DFT results

Hf2MnGa3 [Pbcm]; DFT (PBE); magnetization M: 0.48 Bohr magnetons per atom
Sb2AlP3 [P3m1]; DFT (PBE); mean atomic volume: 29.3 Å^3/atom